Computed values

coincidence interface of Mo(110) with Al-terminated α-Al2O3(0001), periodic interface cell with 11:4 surface cells, 7.1° between the lattices, Al2O3 strain 2.4% × -3.9%; RPBE (remark: the same calculation in r2SCAN missed its lab check; an idealized interface; the partner is strained, as a thick film wouldn't be); work of adhesion: 0.99 J/m²; work of separation (each face keeping its interfacial atoms): 1.55 J/m²